First-principles data

| Formula | Symmetry | System | Functional | Remark | Result | measured |
|---|---|---|---|---|---|---|
| Sc2BiSbS6 | Cm | - | LDA | - | calculated minimum direct energy gap 1.237 eV | - |
| Rh₃Mn₂P | P-3m1 | - | vdW-DF-C09 | - | calculated bandgap 0.0 eV | - |
| NbTa₂N₃ | P-6 | -1.5% (0001) biaxial strain | r²SCAN | - | mean atomic volume 11 A^3/atom | - |
| MoIr | Pmma | - | PBEsol | - | density of states N(E) averaged over approximately E_F ± 0.4 eV 0.669 states/eV per atom | - |
| C17H22B10 | P-1 | at 1.5 GPa | LDA | - | average electron effective mass 3.47 m_e | - |
| 6H-SiC | P63mc | +2.25% shear strain between [1-100] and [11-20] | Tersoff (force field) | - | E_strain 2.955 meV atom⁻¹; shear stress σ_s 4.063 GPa | - |
| Co2Pt2Ni3 | C2/m | +2.4% uniaxial strain along [010] | PET-OMat-S (machine-learned potential) | - | E_strain 3.144 meV atom⁻¹; uniaxial stress σ (positive in tension) 3.457 GPa | - |
| Nb₂Ta₂Ti₂C₃ | C2/m | -0.75% [100] uniaxial strain | r²SCAN | - | maximum distance from C to its first-shell neighbors 2.200 Å; mean strain normal to the load axis 0.288 % | - |
| C₅₀H₆₀N₄S₂ | P-1 | at 2 GPa | r²SCAN+D3(BJ) | without LO-TO splitting | maximum zone-center phonon frequency (no LO-TO splitting) 3222 1/cm | - |
| PbPtTi | F-43m | - | LDA+SOC | - | calculated minimum direct energy gap 1.194 eV | - |
| PtNi7 | P-6m2 | +2.4% biaxial strain in the (0001) plane | PBEsol | - | density of states N(E) averaged over approximately E_F ± 0.2 eV 1.979 states/eV per atom; spin polarisation in the vicinity of the Fermi level -80.33 %; maximum local spin moment 0.716 μ_B; average in-plane normal stress (+ tensile, − compressive) 8.513 GPa | - |
| RhPt3Pd2 | P4/mmm | - | MACE-MPA-0 (machine-learned potential) | without LO-TO splitting | maximum zone-center phonon frequency (no LO-TO splitting) 193 1/cm | - |
| Cd3N2 | R-3c | - | vdW-DF-cx | - | formation energy per atom 0.3 eV per atom | Cd3N2 (anti-Tl2O3 type, Ia-3): formation enthalpy = 162 kJ/mol, or 0.336 eV/atom |
| NbTaPbBaO₆ | F-43m | - | MACE-MPA-0 (machine-learned potential) | - | longitudinal wave velocity of the polycrystalline aggregate 5.385 km/s; polycrystalline transverse sound velocity 2.640 km/s; Debye temperature Θ_D from the average sound velocity 365.4 K | - |
| BaYMn4P4 | P4/mmm | at 1.5 GPa | PBEsol+SOC | - | density of states N(E) averaged over approximately E_F ± 0.2 eV 0.753 states/eV per atom; maximum local spin moment 1.313 μ_B; maximum absolute m_orb over all atomic sites 0.013 μ_B | - |
| Mg4Ni3In | P4/mmm | - | LDA (VWN) | - | calculated bandgap 0.0 eV | - |
| Zn₂PdAgTi₈ | I4/mmm | [001] axis strained by +1%, remaining dimensions unchanged | PBEsol | - | density of states N(E) averaged over approximately E_F ± 0.4 eV 0.789 states/eV per atom; E_strain 0.723 meV atom⁻¹; uniaxial stress σ (positive in tension) 1.515 GPa | - |
| Ni₂Ba₃O₆ | I4/mmm | -0.8% (100) biaxial strain | r²SCAN | - | unit-cell edge length c 21.41 Å; density 6.373 g/cm^3; average nearest-neighbor distance 2.148 Å; minimum distance from Ba to its nearest neighbors 2.696 Å; maximum distance from Ba to its first-shell neighbors 2.809 Å; strain component in the direction normal to (100) 0.786 % | - |
| Ni₂CoFe | I4/mmm | +1.2% (001) biaxial strain | optPBE-vdW | - | magnetization M 1.4 μB/atom | - |
| Be4ZnTe5 | I-4m2 | - | mBEEF | - | calculated bandgap 2.4 eV | - |
| Mg₂SiTe₄ | I-42m | - | r²SCAN | doubtful | directionally averaged hole effective mass (harmonic mean) 0.965 m_e | - |
| Co₂NbTaSi₄ | P-4m2 | at the lattice parameters of TaNbCo₂Al₄ | r²SCAN | - | density of states N(E) averaged over approximately E_F ± 0.2 eV 0.747 states/eV per atom | - |
| Co₆Rh | C2/m | - | PET-OMat-S (machine-learned potential) | without LO-TO splitting | maximum zone-center phonon frequency (no LO-TO splitting) 255 1/cm | - |
| GaInB₂As₄ | P1 | - | r²SCAN | - | density 5.478 g/cm^3; average nearest-neighbor distance 2.244 Å; unit-cell parameter a 7.648 Å; cell length b 7.649 Å; unit-cell edge length c 8.304 Å | - |